Computed values

Na/F co-doped SrTiO3 perovskite (1 Na replacing Sr and 1 F replacing O per 4 f.u.) (single-domain Cm phase, lowest-energy configuration sampled, clamped at its stress-free lattice, 0 K, pseudocubic axes ordered a ≤ b ≤ c) was studied in LDA (remark: the same calculation in r2SCAN+rVV10 missed its lab check; functionals disagree over twofold along one direction; the cell is polar, so this may be a frozen ferroelectric's response; omits the quantum motion that keeps real SrTiO3 non-polar), where its mean static permittivity equals 101, its static permittivity along a equals 82.4, its static permittivity along b equals 153 and its static permittivity along c equals 67.0.

Within LDA, Sr-doped monoclinic Hf0.25Zr0.75O2 (P21/c) with Sr on 3.12% of cation sites and charge-compensating vacancies on 1.56% of O sites (zero pressure, one Zr24Hf7SrO63 SQS) is found to have a mean static permittivity (at fixed strain) of 19.0, a lowest principal static permittivity (at fixed strain) of 15.7, a middle principal static permittivity (at fixed strain) of 19.9 and a highest principal static permittivity (at fixed strain) of 21.5.

Within r²SCAN+rVV10, HfO2 in the tetragonal P42/nmc phase with 6.25% lanthanum and 6.25% niobium substitution on the cation sublattice (coherent with the (001) plane of the polar phase at 0% biaxial strain, in its own most stable orientation, one SQS supercell (Hf28La2Nb2O64)) (remark: this method missed its lab check; the tetragonal cell is distorted, and is tetragonal only on average) is found to have a mean static permittivity (at fixed strain) of 65.9, a static permittivity normal to the film (at fixed strain, with its fourfold axis in the film's plane) of 94.2, a lowest principal static permittivity (at fixed strain) of 19.9, a middle principal static permittivity (at fixed strain) of 54.2 and a highest principal static permittivity (at fixed strain) of 123.8.

tetragonal (P42/nmc) ZrO2 with Ga on 6.25% of the cation sites and compensating vacancies on 1.56% of the O sites (clamped to the polar phase's (001) plane at 0% biaxial strain, in its own lowest orientation, one quasi-random Zr30Ga2O63 cell) was studied in PBEsol (remark: the same calculation in r2SCAN+rVV10 missed its lab check), where its mean static permittivity (at fixed strain) equals 46.5, its static permittivity normal to the film (at fixed strain, with its fourfold axis in the film's plane) equals 60.2, its lowest principal static permittivity (at fixed strain) equals 19.9, its middle principal static permittivity (at fixed strain) equals 58.6 and its highest principal static permittivity (at fixed strain) equals 61.2.

ZrO2 with the monoclinic P21/c structure and dual cation substitution by Y (6.25%) and Nb (6.25%) (zero pressure, one Zr28Y2Nb2O64 SQS) was studied in PBEsol, where its mean static permittivity (at fixed strain) equals 21.5, its lowest principal static permittivity (at fixed strain) equals 17.3, its middle principal static permittivity (at fixed strain) equals 22.6 and its highest principal static permittivity (at fixed strain) equals 24.5.

Within r2SCAN, HfO2 with the monoclinic P21/c structure and dual cation substitution by Al (6.25%) and Ta (6.25%) (coherent with the (001) plane of the polar phase at +2% biaxial strain, in its own most stable orientation, one SQS supercell (Hf28Al2Ta2O64)) (remark: not checked against measurements) is found to have a mean static permittivity (at fixed strain) of 18.5, a static permittivity normal to the film (at fixed strain, with its long axis in the film's plane and its twofold axis in the film's plane) of 20.8, a mean optical permittivity of 4.54, a lowest principal static permittivity (at fixed strain) of 15.5, a middle principal static permittivity (at fixed strain) of 18.9 and a highest principal static permittivity (at fixed strain) of 20.9.

ZrO2 with the monoclinic P21/c structure and dual cation substitution by Y (9.38%) and V (9.38%) (zero pressure, one Zr26Y3V3O64 SQS) was studied in r²SCAN+rVV10, where its mean static permittivity (at fixed strain) equals 22.8, its lowest principal static permittivity (at fixed strain) equals 17.8, its middle principal static permittivity (at fixed strain) equals 24.2 and its highest principal static permittivity (at fixed strain) equals 26.2.

ZrO2 with the monoclinic P21/c structure and dual cation substitution by La (6.25%) and V (6.25%) (zero pressure, one Zr28La2V2O64 SQS) was studied in PBEsol, where its mean static permittivity (at fixed strain) equals 23.3, its lowest principal static permittivity (at fixed strain) equals 18.3, its middle principal static permittivity (at fixed strain) equals 24.1 and its highest principal static permittivity (at fixed strain) equals 27.4.

Within r²SCAN+rVV10 with PBEsol's Born charges and ε∞, perovskite-phase SrTiO3 with Ba occupying 6 of the Sr sites in 8 formula units (one quasi-random cell, stress-free, space group Cm, pseudocubic axes a ≤ b ≤ c, single domain at 0 K and fixed strain) (remark: this method missed its lab check; functionals disagree over twofold along one direction; the cell is polar, so this may be a frozen ferroelectric's response; omits the quantum motion that keeps real SrTiO3 non-polar) is found to have a mean static permittivity of 69.4, a static permittivity along a of 78.3, a static permittivity along b of 64.9 and a static permittivity along c of 64.9.

Within HSE06, Er-doped monoclinic Hf0.5Zr0.5O2 (P21/c) with Er on 6.25% of cation sites and charge-compensating vacancies on 1.56% of O sites (zero pressure, one Hf15Zr15Er2O63 SQS) is found to have a mean static permittivity (at fixed strain) of 17.8, a lowest principal static permittivity (at fixed strain) of 15.4, a middle principal static permittivity (at fixed strain) of 18.2 and a highest principal static permittivity (at fixed strain) of 19.7.

monoclinic (P21/c) ZrO2 where La and Ge occupy 6.25% and 3.12% of the cation sites and compensating vacancies occupy 1.56% of the O sites (zero pressure, one Zr29La2GeO63 SQS) was studied in PBEsol, where its mean static permittivity (at fixed strain) equals 21.4, its lowest principal static permittivity (at fixed strain) equals 17.8, its middle principal static permittivity (at fixed strain) equals 22.1 and its highest principal static permittivity (at fixed strain) equals 24.2.

Within PBEsol, anatase TiO2 with 2 Sb for Ti and 2 N for O in 8 formula units (lowest arrangement found, stress-free, space group Pm, the ideal anatase cell's axes a ≤ b, single domain at 0 K and fixed strain) (remark: the same calculation in r2SCAN+rVV10 missed its lab check; a very soft mode makes the permittivity uncertain along one axis; functionals disagree over twofold along one direction; functionals disagree on whether it's polar; the cell is polar, so this may be a frozen ferroelectric's response) is found to have a mean static permittivity of 177, a static permittivity along a of 51.0, a static permittivity along b of 459 and a static permittivity along c of 21.5.

polar orthorhombic (Pca21) Hf0.5Zr0.5O2 with Ce on 18.8% of the cation sites (stress-free, one quasi-random Hf13Zr13Ce6O64 cell) was studied in PBEsol, where its mean static permittivity (at fixed strain) equals 29.1, its static permittivity along the long axis a (at fixed strain) equals 24.5, its static permittivity along b (at fixed strain) equals 29.9 and its static permittivity along the polar axis c (at fixed strain) equals 33.0.

Within PBEsol, Y,F-codoped t-ZrO2 (P42/nmc) with 3.12% Y on the cation sublattice and 1.56% F on the anion sublattice (zero pressure, one Zr31YO63F SQS) (remark: the same calculation in r2SCAN+rVV10 missed its lab check) is found to have a mean static permittivity (at fixed strain) of 51.7, a lowest principal static permittivity (at fixed strain) of 19.8, a middle principal static permittivity (at fixed strain) of 65.2 and a highest principal static permittivity (at fixed strain) of 70.1.

Within LDA, polar orthorhombic (Pca21) Hf0.5Zr0.5O2 with Gd on 6.25% of the cation sites and Ta on 6.25% of the cation sites (zero pressure, one Hf14Zr14Gd2Ta2O64 SQS) is found to have a mean static permittivity (at fixed strain) of 23.5, a static permittivity along the long axis a (at fixed strain) of 20.7, a static permittivity along b (at fixed strain) of 26.0 and a static permittivity along the polar axis c (at fixed strain) of 23.6.

perovskite BaZrO3 ((111) film at 0% biaxial strain, space group P-1, pseudocubic axes a ≤ b ≤ c, single domain at 0 K and fixed strain) was studied in PBEsol (remark: not checked against measurements; its symmetry isn't settled), where its mean static permittivity equals 55.7, its static permittivity normal to the film equals 53.8, its static permittivity along a equals 57.0, its static permittivity along b equals 57.4 and its static permittivity along c equals 52.7.